{"compound": "near-interface C_O plus H in an a-Al₂O₃/a-InGaZnO₄ stack", "system": "0.1 angstroms inside the InGaZnO₄ (amorphous) from interface 2", "method": "DFT-r2SCAN", "remark": "one site in one model; the passivant doesn't stay bonded at the defect; its depth differs with its charge; not checked against measurements", "energy released on binding a free H atom, with the defect in charge state +1 both before and after [eV]": 3.50}
{"compound": "substitutional P on the Si site with added H near the SiO₂/4H-SiC{0001} interface", "system": "distance from interface 1 5.8 Å, within 4H-SiC, (0001) Si-face in contact with SiO₂", "method": "HISS", "remark": "one site in one model; not checked against measurements", "energy released on binding a free H atom, with the defect in charge state +1 both before and after [eV]": -0.85}